First-principles data

At the PET-OMat-S (machine-learned potential) level, BaLa2HfO6 (P4/mmm, #123) shows a softest optical mode frequency at q = 0 (negative if unstable) of -274.6 cm^-1.
According to WC, wurtzite zinc oxide (P63mc, #186) ((0001) in-plane biaxial strain of -1.5%) has a softest optical mode frequency at q = 0 (negative if unstable) of 95.38 cm^-1.
At the PET-OMat-S (machine-learned potential) level, Zr2Co2PSb (R3m) shows a softest optical mode frequency at q = 0 (negative if unstable) of 124.2 cm^-1.
At the PBE+D3(BJ) level, wurtzite InSb (P63mc) (+1.6% biaxial strain in the (0001) plane) shows a softest optical mode frequency at q = 0 (negative if unstable) of 26.92 cm^-1.
According to PET-OMat-S (machine-learned potential), Mo3ZnN (Pm-3m, #221) has a softest optical mode frequency at q = 0 (negative if unstable) of -35.29 cm^-1.
According to GGA-PBEsol, In2GaAs3 (I-4m2, #119) ((001) in-plane biaxial strain of +1.2%) has a softest optical mode frequency at q = 0 (negative if unstable) of 49.07 cm^-1.
At the PET-OMat-S (machine-learned potential) level, InSc2BN4 (P3m1, #156) shows a softest optical mode frequency at q = 0 (negative if unstable) of -306.0 cm^-1.
According to MACE-MPA-0 (machine-learned potential), ordered Hf0.25Zr0.75S2 (R-3m, #166) has a softest optical mode frequency at q = 0 (negative if unstable) of 39.65 cm^-1.